First-principles data

| crystal | case | method | Hirshfeld charge on Fe [e] | net charge on each carbonyl ligand from Hirshfeld population analysis [e] | Hirshfeld population charge on the pyridine ligand [e] | Fe Hirshfeld spin population | spin population per CO ligand (Hirshfeld) | Hirshfeld-partitioned spin population on coordinated pyridine |
|---|---|---|---|---|---|---|---|---|
| gaseous Fe(CO)3(py) | name: tricarbonyl(pyridine)iron | ωB97X-D3(BJ) | -0.01 | -0.09 | 0.28 | 1.96 | -0.01 | 0.09 |